Calculated properties

| compound | case | functional | remark | result |
|---|---|---|---|---|
| interstitial H in a stack of amorphous Al2O3 between Mo(110) electrodes with 6.2 more O per nm² | 6.8 Å from the electrode's outer plane at interface 1, in the amorphous Al2O3, 8.9×10¹³ per cm² | r2SCAN | one site in one model; a lone defect's would differ; only one void was searched; not checked against measurements | defect formation energy, EF set by the metal electrode, μ from the total energy of the H2 molecule 0.48 eV |
| H_i defect in a W(001)–orthorhombic Hf0.5Zr0.5O2–W(001) heterostructure | 8.1 Å from the electrode's outer plane at interface 1, in the orthorhombic Hf0.5Zr0.5O2, 7.5×10¹³ per cm² | LAK | one site in one model; only one void was searched; not checked against measurements | defect formation energy, EF set by the metal electrode, μ from the total energy of the H2 molecule 0.80 eV |
| interstitial hydrogen in a monoclinic HfO2(010) stack between TiN(001) electrodes | 1.7 Å from the outermost atomic plane of the electrode at interface 1, 9.4×10¹³ cm⁻² | r2SCAN | one site in one model; includes another atom's leaving its site; includes a wider rearrangement of the stack; not checked against measurements | defect formation energy, EF set by the metal electrode, μ from the total energy of the H2 molecule -1.43 eV |
| interstitial oxygen in a monoclinic ZrO2(010) stack between TiN(001) electrodes | 2.1 Å from the outermost atomic plane of the electrode at interface 2, 9.2×10¹³ cm⁻² | PBEsol | one site in one model; the defect moves or rebonds away from this site; includes a wider rearrangement of the stack; not checked against measurements | defect formation energy, EF set by the metal electrode, μ from the total energy of the O2 molecule -5.23 eV |